RuIr₄(101̄1) slab (R3̄m, no. 166), 9.3 Å film by optPBE-vdW (remark: doubtful: it includes the strain energy of another functional's geometry) => specific surface energy 2.95 J/m^2
LaRuGe₃(100) slab (I4mm, no. 107), 4.4 Å film by optB88-vdW (remark: doubtful: it includes the strain energy of another functional's geometry) => specific surface energy 1.14 J/m^2
BaInGa₂Ge(100) slab (C2, no. 5), 4.8 Å film by AM05 (remark: doubtful: it includes the strain energy of another functional's geometry) => specific surface energy 0.58 J/m^2
ZnGa₄Al₅(110) slab (P2/m, no. 10), 8.1 Å film by HSE (remark: doubtful: it includes the strain energy of another functional's geometry) => specific surface energy 0.72 J/m^2
Ti₃Ir(010) slab (Immm, no. 71), 4.4 Å film by HSE (remark: doubtful: it includes the strain energy of another functional's geometry) => specific surface energy 2.19 J/m^2
LaAuGe(112̄0) slab (P6̄m2, no. 187), 8.8 Å film by r²SCAN => specific surface energy 1.19 J/m^2
MoGeSi (P4/nmm), (100) surface, 5.1 Å film by HISS (remark: doubtful: it includes the strain energy of another functional's geometry) => specific surface energy 2.32 J/m^2
Ga₅P₃As₂(010) slab (Cm, no. 8), 7.8 Å film by HSE => specific surface energy 0.75 J/m^2
ZrTa₅Ru₆(001) slab (P2/m, no. 10), 20.4 Å film by r²SCAN => specific surface energy 2.32 J/m^2
Hf₃Rh₂NiGa₃(101̄0) slab (P6̄2m, no. 189), 12.3 Å film by HSE (remark: doubtful: it includes the strain energy of another functional's geometry) => specific surface energy 2.24 J/m^2
Hf₂TiN(010) slab (Immm, no. 71), 8.1 Å film by HSE (remark: doubtful: it includes the strain energy of another functional's geometry) => specific surface energy 2.01 J/m^2
Zr2N2S (P-3m1), (11-20) surface, 7.2 Å film by WC (remark: doubtful: it includes the strain energy of another functional's geometry) => specific surface energy 1.77 J/m^2